DFT-r2SCAN gives CsAlSi (#194) a volume per atom of 32.7 A^3/atom.